DFT results

| compound | system | theory | remark | transition-state energy relative to the gas-phase reactant [eV] |
|---|---|---|---|---|
| H2O2* → OOH* + H* on Rh(111) with 2.5 nm⁻² of preadsorbed N,N'-dimethylacetamidinate | 1.57 nm² cell, Me-amd: N,N'-dimethylacetamidinate | r2SCAN+rVV10//rev-vdW-DF2 | the same calculation in rev-vdW-DF2 missed its lab check on clean surfaces' barriers; any barrier to entering the layer is left out; the slab's lower magnetic state isn't used; a reactant or product has no intact minimum | -0.48 |
| Mo(N(CH3)2)4* → Mo(CH3NCH2)(N(CH3)2)3* + H* on Si-precovered Mo(321) (5.4 Si/nm²) | lateral cell area: 1.67 nm² | RPBE//rev-vdW-DF2 | - | 0.99 |
| reaction Ir(acac)3* → Ir(CH3C(O)CC(CH3)O)(acac)2* + H* on Ir(211) predosed with 5.5 CO per nm² | 1.82 nm² cell, acac: acetylacetonate | r2SCAN+rVV10//rev-vdW-DF2 | the same calculation in rev-vdW-DF2 missed its lab check on clean surfaces' barriers; any barrier to entering the layer is left out | -2.41 |
| HCOOH* → COOH* + H* on Ru(10-15) precovered with 5.9 C2H5/nm² | lateral cell area: 1.35 nm² | RPBE//rev-vdW-DF2 | the layer has a lower arrangement that the search missed; the search may have missed a lower arrangement of the layer; any barrier to entering the layer is left out | 1.84 |